First-principles data

At the rev-vdW-DF2 level, the splitting of surface-bound SiO into adsorbed oxygen and silicon atoms on Ru(0001) (remark: not checked against measurements) shows a reaction energy E<sub>rxn</sub>, non-interacting separate adsorbates of -0.41 eV.
At the optB88-vdW//rev-vdW-DF2 level, BHOC(CH<sub>3</sub>)(CHC(CH<sub>3</sub>)(O))(a) → BOC(CH<sub>3</sub>)(CHC(CH<sub>3</sub>)(O))(a) + H(a) on molybdenum(321) (remark: not checked against measurements) shows a reaction energy E<sub>rxn</sub>, non-interacting separate adsorbates of -0.24 eV.
At the rev-vdW-DF2 level, direct dissociation of CO* to adsorbed C and adsorbed O over W(110) (remark: not checked against measurements) shows a reaction energy E<sub>rxn</sub>, non-interacting separate adsorbates of -1.85 eV.
According to optB88-vdW//rev-vdW-DF2, the surface reaction cyclo[CH<sub>2</sub>CH<sub>2</sub>CH<sub>2</sub>CHCHCH](ads) → chd(ads) + H(ads) on Rh(111) (chd: 1,3-cyclohexadiene) (remark: not checked against measurements) has a reaction energy E<sub>rxn</sub>, non-interacting separate adsorbates of -0.15 eV.
At the HSE06-D3(BJ)//r2SCAN+rVV10 level, the reaction FC6H4NH2 → C6H5FN* + H* (by N-H scission, opening one of the surface's Si-N bonds) on NH<sub>2</sub>/NH-terminated amorphous Si<sub>3</sub>N<sub>4</sub> (4.3 NH<sub>2</sub>/nm², 4.3 NH/nm²) (cell footprint 1.16 nm²) (remark: not checked against measurements; its edge-sharing tetrahedra may be unusually reactive; one patch of a glass that a learned potential made; the slab has a lower form) shows a ΔE<sub>rxn</sub> (separated reactants → adsorbed products) of -0.83 eV.
According to rev-vdW-DF2, the reaction Ni(acac)2* → Ni(acac)* + acac* on Si-terminated NiSi2(111) (acac: acetylacetonate) (remark: this method puts whole depositions too far uphill) has a reaction energy E<sub>rxn</sub>, non-interacting separate adsorbates of -1.74 eV.
At the rev-vdW-DF2//r2SCAN+rVV10 level, the etch step *Ir + *Br → IrBr(g) (the Ir is an adatom, and takes Br from the terrace) on Ir(111) with 1.0 Br per nm² on its terrace (1.02 nm² cell) (remark: not checked against measurements; its electronic state is in doubt; the open-shell product is less sure) shows an overall reaction energy to the desorbed products of 5.05 eV.
At the rev-vdW-DF2 level, C<sub>2</sub>H<sub>5</sub>* dissociation into CH<sub>3</sub>* and CH<sub>2</sub>* on Cu(111) (remark: not checked against measurements) shows a reaction energy E<sub>rxn</sub>, non-interacting separate adsorbates of 1.02 eV.
At the RPBE//rev-vdW-DF2 level, the reaction ring-C6* → chain-C6* on Si-terminated PtSi(011) (axes b < a < c) (chain-C6: a chain of bare carbon atoms, ring-C6: a ring of bare carbon atoms) (remark: not checked against measurements) shows a reaction energy E<sub>rxn</sub>, non-interacting separate adsorbates of -1.61 eV.
At the optB88-vdW//rev-vdW-DF2 level, the dissociation of MoO<sub>2</sub>Br<sub>2</sub>* into MoO<sub>2</sub>Br* and Br* on Si-terminated hexagonal MoSi<sub>2</sub>(10-11) (remark: this method puts whole depositions too far uphill; the surface itself rearranges) shows a reaction energy E<sub>rxn</sub>, non-interacting separate adsorbates of -0.54 eV.
According to RPBE//rev-vdW-DF2, the reaction SiH3SiH2SiH2* → SiH2SiH2* + SiH3* on Ni-terminated δ-Ni2Si(100) (axes b < a < c) (remark: not checked against measurements; an adsorbate has partly split) has a reaction energy E<sub>rxn</sub>, non-interacting separate adsorbates of -0.49 eV.
According to HSE06-D3(BJ)//r2SCAN+rVV10, the etch step *OH + *OH → *O + H2O(g) (H2O forming from OH and a neighbouring OH; once the site has reacted with 2 HBr) on adsorbate-free m-ZrO<sub>2</sub>(-111) (simulation cell with a 1.33 nm² cross-section parallel to the surface) (remark: not checked against measurements; other bonds change too; the initial surface may have a lower form) has a ΔE to separated products, best site found of 1.40 eV.